Computed values

intermetallic NdIrPt2Be2 (#191)
functional: r2SCAN+rVV10
remark: 4f moments left out
total magnetic moment per atom: 0.0 μB/atom

TlScSe2 (R-3m)
functional: r2SCAN with spin-orbit coupling
E_inv (r2SCAN, negative for inverted bands): 1.31 eV

Ba2SnH6 (R-3m)
functional: r2SCAN meta-GGA
calculated smallest valence-to-conduction band separation at the same k-point: 0.98 eV

BrCTh (#12)
functional: r2SCAN+rVV10
transport spin polarization (negative if minority spins dominate): 0.0 %
r.m.s. velocity on the Fermi surface: 4.46 10⁵ m/s
lowest intraband plasma frequency over all polarization directions: 0.18 eV
ρλ figure of merit: 26.3 10⁻¹⁶ Ω m²
ρ × λ (best axis): 14.4 10⁻¹⁶ Ω m²
highest Drude plasma frequency along any direction: 3.91 eV

zinc gallium phosphide (ZnGa2P4) (#20)
functional: r2SCAN meta-GGA
calculated band-gap energy: 1.2 eV

mixed-valence perovskite AuCl3Cs
functional: the Wannier-Mott model (on r2SCAN's masses and permittivity)
effective Bohr radius of the Mott-Wannier exciton: 36.6 Å
excitonic binding energy E_B from the Mott–Wannier model: 0.024 eV

B2 ClTl
functional: r2SCAN+rVV10
min. optical phonon freq.: 61 cm⁻¹
highest zone-centre vibrational frequency including the LO shift: 169 cm⁻¹

vacancy-ordered double perovskite Cs2ZrBr6 (Fm-3m)
functional: the Bethe-Salpeter equation (on r2SCAN's bands, from G0W0's gap)
calculated excitation energy of the lowest bright exciton (using the G0W0 quasiparticle gap): 4.09 eV

P2SiSr (#122), wavelength: 1550
functional: at 1550 nm, r2SCAN carried to HSE06's gap by Miller's rule
largest effective nonlinear optical coefficient d_eff under phase matching at 1550 nm: 18.36 pm/V
NLO FOM d²/n³ (phase-matched, 1550 nm): 13.50 pm²/V²
powder d_eff (λ = 1550 nm): 20.07 pm/V
largest nonlinear optical coefficient d at 1550 nm with all waves polarised in the same direction: 27.42 pm/V

intermetallic Ca2MgPd2 (#12)
functional: r2SCAN meta-GGA
formation energy from the elements: -0.5 eV atom⁻¹

intermetallic Li7Ba2Au (#160)
functional: r2SCAN meta-GGA
maximum atomic magnetic moment μ_max: 0.09 μB
μ_0M: 0.00 T
spin polarization ratio at the Fermi energy (absolute value): 0.0 %

silver aluminum chloride (AgAlCl4) (#31)
functional: r2SCAN meta-GGA
formation energy from the elements: -1.4 eV atom⁻¹

intermetallic Au2MnAl (#225)
functional: r2SCAN meta-GGA
theoretical density: 12.25 g/cm3
ΔE vs. competing phases: 16 meV per atom
cohesive energy per atom: 3.78 eV atom⁻¹
N(E_F): 0.36 per eV per atom

intermetallic Li2Mg2In (#166)
functional: r2SCAN meta-GGA
total solar absorptance of a smooth, flat surface: 28 %
LSPR quality factor −ε′/ε″ (λ = 250 nm): 2.68
reflectance at 250 nm: 77 %
visible light transmission (VLT) at 10 nm film thickness: 16 %

sodium bismuth oxide (NaBiO2) (#166)
functional: r2SCAN meta-GGA
total magnetic moment per atom: 0.0 μB/atom

GaAlP2 (P-4m2)
functional: HSE06 hybrid DFT
atomic volume: 20 Å³/atom